DFT results

| crystal | space group | case | theory | remark | result |
|---|---|---|---|---|---|
| GdCo9Si2 | I41/amd, tetragonal | Ni_Co (12-fold site), 1 in 18 | DFT-PBEsol | - | lattice parameter a 9.535 Å; unit-cell parameter c 6.190 Å; ⟨dNN⟩ (dopant site, 12-fold coordination) 2.559 Å; atomic volume change ΔΩ/Ω0 0.023 % |
| TiNbGaC | P-6m2, hexagonal | - | SG4 | - | DOS near EF (about ±0.4 eV) 0.335 states/eV per atom |
| Co4NiCu | P3m1 | - | DFT-PBEsol | - | E_form 0.02 eV atom⁻¹ |
| (11-20)-oriented KCuTe surface | P63/mmc, hexagonal | 6.6 Å film | DFT (LDA) | doubtful: it includes the strain energy of another functional's geometry | surface energy 0.52 J m⁻² |